Calculated properties

crystal & system & method & remark & result \\
\hline
am-SiO₂ with a surface OH concentration of 4.1 per nm² & surface O atom (bonded to Si, and to Zr of the adsorbate; 0.5 Å below the adsorbate-free surface's top heavy atom; one of 3 alike) beside the adsorbed product of the step O-H* + (O)2ZrCl2* → (O)3ZrCl* + HCl (earlier: ZrCl4 binds at O-H and loses Cl as HCl, then the grafted group loses Cl as HCl to another O-H), adsorption density 0.69 nm⁻² & HSE06 ΔSCF on r2SCAN+rVV10 geometries & its lab check passed, but had no case like this; one small patch, and a learned potential made the glass; the surface is metastable, as it has a lower form; the product may have lower forms & core-level O 1s binding energy (from the vacuum level of the adsorbate-free surface, calibrated to one measured line) 537.31 eV; core-level O 1s binding-energy shift (relative to the substrate's own line) -0.86 eV \\
amorphous HfO2 between TiN(001) electrodes with 5.2 more O per nm² & O atom (bonded to 1 Si at 1.66 Å and 2 Hf at 2.09 to 2.17 Å; bonded to the added Si; 3.9 Å into the amorphous HfO2 from the electrode's outer plane) at Si on Hf's site (3.1 Å into the amorphous HfO2 from the electrode's outer plane) in a stack & LAK ΔSCF on r2SCAN geometries & atoms' shifts narrowly missed their lab check; one small model of the interface; the stack has a lower, rebuilt form; the oxide's binding energies are probably too high & core-level O 1s binding energy (from the Fermi level, calibrated to one measured line) 530.38 eV \\
dimerized Si(100) (2×1) with a monolayer of H, one on each dimer atom & O atom (in C3H7O; bonded to C, and to Si of the surface) of reacted acetone (turned into C3H7O (with H from the slab, on Si)), adsorption density 0.85 nm⁻² & PBEsol ΔSCF on r2SCAN+rVV10 geometries & other products may be lower & core-level O 1s binding energy (from the vacuum level of the adsorbate-free surface, calibrated to one measured line) 536.15 eV \\
W(110)/a-SiO₂/W(110) stack with 1.8 extra O atoms per nm² & O atom (bonded to 1 Si at 1.61 Å and 1 W at 1.95 Å with an angle of 135°; 2.2 Å into the amorphous SiO2 from the electrode's outer plane) in a stack & r2SCAN ΔSCF & atoms' shifts narrowly missed their lab check; one small model of the interface; the stack has a lower, rebuilt form; the oxide's binding energies are probably too high & core-level O 1s binding energy (from the Fermi level, calibrated to one measured line) 530.95 eV \\
monoclinic HfO₂(-111) hydroxylated to 2.3 bridged and 2.3 terminal OH groups/nm² & surface O atom (bonded to Hf, and to Hf of the adsorbate; level with the adsorbate-free surface's top heavy atom) beside the adsorbed product of the step O-H* + (O)2Hf(C5H5)(NMe2)* → (O)3Hf(C5H5)* + HNMe2 (earlier: HfCp(NMe2)3 binds at O-H and loses NMe2 as HNMe2, then the grafted group loses NMe2 as HNMe2 to another O-H), adsorption density 0.76 nm⁻² & r2SCAN ΔSCF on r2SCAN+rVV10 geometries & its lab check passed, but had no case like this; the product may have lower forms & core-level O 1s binding energy (from the vacuum level of the adsorbate-free surface, calibrated to one measured line) 534.78 eV; core-level O 1s binding-energy shift (relative to the substrate's own line) -0.42 eV; initial-state part of the O 1s shift (relative to the substrate's own line) -0.48 eV; final-state (screening) part of the O 1s shift (relative to the substrate's own line) 0.06 eV \\
am-InGaZnO₄ with a surface OH concentration of 6.9 per nm² & surface O atom (bonded to H and Ga, and to Si of the adsorbate; 0.2 Å above the adsorbate-free surface's top heavy atom) beside intact adsorbed SiH2I2, adsorption density 0.86 nm⁻² & PBEsol ΔSCF on r2SCAN+rVV10 geometries & its lab check passed, but had no case like this; one small patch, and a learned potential made the glass; the surface is metastable, as it has a lower form; at best metastable, as a reacted form is lower & core-level O 1s binding energy (from the vacuum level of the adsorbate-free surface, calibrated to one measured line) 538.36 eV; core-level O 1s binding-energy shift (relative to the substrate's own line) 3.72 eV \\
hexagonal La₂O₃(0001) hydroxylated to 10.0 OH groups/nm² & O atom (in CH3O3S; bonded to S; accepting an H bond from O) of the adsorbed product of the step OH* + MeSO3H → O3SMe* + H2O, adsorption density 0.83 nm⁻² & r2SCAN ΔSCF on r2SCAN+rVV10 geometries & its lab check passed, but had no case like this; one of several forms of this termination; the surface is metastable, as it has a lower form; the product may have lower forms; a little less sure, as it converged slowly & core-level O 1s binding energy (from the vacuum level of the adsorbate-free surface, calibrated to one measured line) 536.11 eV \\
bare Cu(111) & O atom (bonded to C, and to Cu of the surface) of intact adsorbed acetic acid, coverage 1.14 per nm² & RPBE ΔSCF on r2SCAN+rVV10 geometries & - & core-level O 1s binding energy (from the Fermi level, calibrated to one measured line) 532.08 eV \\
(2×2)-O_fcc/Ir(111) at θ_O = 0.25 & surface O atom (bonded to Ir, and to C of the adsorbate; 0.9 Å above the adsorbate-free surface's top heavy atom) beside intact adsorbed CF, adsorption density 0.98 nm⁻² & PBEsol ΔSCF on r2SCAN+rVV10 geometries & its lab check passed, but had no case like this; at best metastable, as a reacted form is lower; a bond of the surface opens & core-level O 1s binding energy (from the Fermi level, calibrated to one measured line) 531.17 eV \\
α-Al₂O₃ (0001) (hydroxylated, bridging OH: 15.3 nm⁻²) & surface O atom (bonded to H and 2 Al, and to Ge of the adsorbate; donating 2 H bonds to O; 0.1 Å above the adsorbate-free surface's top heavy atom) beside intact adsorbed GeCl2, adsorption density 0.73 nm⁻² & r2SCAN ΔSCF on r2SCAN+rVV10 geometries & its lab check passed, but had no case like this & core-level O 1s binding energy (from the vacuum level of the adsorbate-free surface, calibrated to one measured line) 536.20 eV; core-level O 1s binding-energy shift (relative to the substrate's own line) 1.96 eV; initial-state part of the O 1s shift (relative to the substrate's own line) 1.89 eV; final-state (screening) part of the O 1s shift (relative to the substrate's own line) 0.07 eV \\
bare RuAl(110) & O atom (in O3Ru; bonded to Ru, and to 2 Al and Ru of the surface) of reacted RuO4 (split into O2Ru (on Al and Ru) and 2 × O (on Al and Ru)), coverage 1.00 per nm² & r2SCAN ΔSCF on r2SCAN+rVV10 geometries & its lab check passed, but had no case like this; other products may be lower & core-level O 1s binding energy (from the Fermi level, calibrated to one measured line) 529.89 eV \\
Ru(0001), with a quarter layer of O in hcp hollows (2×2) & surface O atom (bonded to 3 Ru, and to Si of the adsorbate; 0.4 Å above the adsorbate-free surface's top heavy atom) beside the adsorbed product of the step SiMe3(NMe2) → SiMe3* + NMe2*, coverage 0.99 per nm² & PBEsol ΔSCF on r2SCAN+rVV10 geometries & its lab check passed, but had no case like this; the product may have lower forms & core-level O 1s binding energy (from the Fermi level, calibrated to one measured line) 531.00 eV \\
HfO₂/SiO₂/Si(110) & mean line of the regular O atoms inside the amorphous HfO2 in a stack & HSE06 ΔSCF & one small model of the interface; includes this model's interface dipole & core-level O 1s binding energy (from the valence band maximum of Si, calibrated to one measured line) 530.15 eV \\
pristine NiAl(110) & O atom (bonded to H and C, and to Al of the surface) of intact adsorbed HCOOH, adsorption density 1.08 nm⁻² & RPBE ΔSCF on r2SCAN+rVV10 geometries & its lab check passed, but had no case like this & core-level O 1s binding energy (from the Fermi level, calibrated to one measured line) 532.72 eV \\
fluorinated anatase TiO2(001), with 4.7 terminal F per nm² & - & PBEsol ΔSCF on r2SCAN+rVV10 geometries & its lab check passed, but had no case like this; the real surface's full reconstruction is left out & core-level O 1s binding energy (interior line, about 5 Å deep, from the vacuum level, calibrated to one measured line) 536.61 eV \\
p(2×1)-O/Mo(110) (0.5 ML, threefold hollow) & surface O atom (bonded to 3 Mo, and to B of the adsorbate; 0.2 Å above the adsorbate-free surface's top heavy atom; one of 2 alike) beside reacted B2H6 (split into B2H5 (on Mo and O) and H (on Mo)), adsorption density 0.89 nm⁻² & PBEsol ΔSCF on r2SCAN+rVV10 geometries & its lab check passed, but had no case like this; other products may be lower & core-level O 1s binding energy (from the Fermi level, calibrated to one measured line) 531.67 eV \\
Si0.5Ge0.5(100)-(2×1), with one H on each dimer atom & O atom (in C5H9O2; bonded to H and C; donating an H bond to O) of reacted acetylacetone (enol) (turned into C5H9O2 (with H from the slab, on Si)), coverage 0.82 per nm² & HSE06 ΔSCF on r2SCAN+rVV10 geometries & one random arrangement of the alloy; other products may be lower & core-level O 1s binding energy (from the vacuum level of the adsorbate-free surface, calibrated to one measured line) 537.32 eV \\
bare β-Ga2O3(010) & surface O atom (bonded to 3 Ga; 1.7 Å below the surface's top heavy atom; one of 8 alike) & HSE06 ΔSCF on r2SCAN+rVV10 geometries & its lab check passed, but had no case like this; the surface is metastable, as it has a lower form & core-level O 1s binding energy (from the vacuum level, calibrated to one measured line) 536.12 eV; core-level O 1s binding-energy shift (relative to the substrate's own line) -0.17 eV \\
hydroxylated bixbyite In2O3(111), with 3.4 bridging OH per nm² & surface O atom (bonded to H and 3 In; donating an H bond to S; 0.9 Å below the adsorbate-free surface's top heavy atom) beside reacted EtSH (split into C2H5S (on In) and H (on O)), coverage 0.56 per nm² & PBEsol ΔSCF on r2SCAN+rVV10 geometries & its lab check passed, but had no case like this; other products may be lower & core-level O 1s binding energy (from the vacuum level of the adsorbate-free surface, calibrated to one measured line) 535.87 eV; core-level O 1s binding-energy shift (relative to the substrate's own line) 1.81 eV \\
SiO₂ film on a relaxed Si₀.₇₅Ge₀.₂₅(001) substrate & mean line of the regular O atoms inside the amorphous SiO2 in a stack & HSE06 ΔSCF & one small model of the interface; the alloy is an ordered stand-in & core-level O 1s binding energy (from the valence band maximum of Si0.75Ge0.25, calibrated to one measured line) 532.67 eV \\
metal-insulator-metal structure with Ru(0001) electrodes and an amorphous Al₂O₃ dielectric & O atom (bonded to 3 Al at 1.78 to 1.97 Å and 1 Ru at 2.22 Å; 2.2 Å into the amorphous Al2O3 from the electrode's outer plane) in a stack & r2SCAN ΔSCF & atoms' shifts narrowly missed their lab check; one small model of the interface; the stack has a lower, rebuilt form; the oxide's binding energies are probably too high & core-level O 1s binding energy (from the Fermi level, calibrated to one measured line) 531.09 eV \\
clean Si-Co-Si trilayer-terminated CoSi₂(111) & O atom (bonded to H and Si, and to Si of the surface) of intact adsorbed SiMe3(OH), adsorption density 0.91 nm⁻² & PBEsol ΔSCF on r2SCAN+rVV10 geometries & its lab check passed, but had no case like this & core-level O 1s binding energy (from the Fermi level, calibrated to one measured line) 533.25 eV \\
bare (111)-oriented rhodium surface & O atom (in O2; bonded to O, and to 2 Rh of the surface) of reacted O3 (split into O (on Rh) and O2 (on Rh)), adsorption density 1.01 nm⁻² & r2SCAN ΔSCF on r2SCAN+rVV10 geometries & other products may be lower & core-level O 1s binding energy (from the Fermi level, calibrated to one measured line) 531.30 eV \\
pristine TiN(100) & O atom (bonded to C, and to Ti of the surface; O-C 1.18 Å, O-surface Ti 2.25 Å; one of 2 alike) of intact adsorbed tricarbonyl(1,3-cyclohexadiene)ruthenium, adsorption density 0.86 nm⁻² & RPBE ΔSCF on r2SCAN+rVV10 geometries & its lab check passed, but had no case like this & core-level O 1s binding energy (from the Fermi level, calibrated to one measured line) 533.20 eV \\
(0001) face of wurtzite-structure ZnO after hydroxylation, carrying 5.6 OH bridges per nm² & surface O atom (bonded to H and 2 Zn; accepting an H bond from O; 0.2 Å above the adsorbate-free surface's top heavy atom) beside reacted acetic acid (split into C2H3O2 (on Zn) and H (on O)), adsorption density 0.92 nm⁻² & HSE06 ΔSCF on r2SCAN+rVV10 geometries & the slab has an unscreened polarization field; the slab's own field lowers the top's lines by roughly 0.2 eV against the substrate's; other products may be lower & core-level O 1s binding energy (from the vacuum level of the adsorbate-free surface, calibrated to one measured line) 534.67 eV; core-level O 1s binding-energy shift (relative to the substrate's own line) 1.55 eV \\
adsorbate-free cubic-phase TaN(100) with structural distortion & O atom (in C5H7O; bonded to C, and to Ta of the surface) of reacted acetylacetone (enol) (split into C5H7O (on Ta) and OH (on Ta)), adsorption density 0.65 nm⁻² & PBEsol ΔSCF on r2SCAN+rVV10 geometries & its lab check passed, but had no case like this; the thin slab distorts; the surface is metastable, as it has a lower form; the slab is probably too thin, so it may be 0.4 eV off; other products may be lower & core-level O 1s binding energy (from the Fermi level, calibrated to one measured line) 531.65 eV \\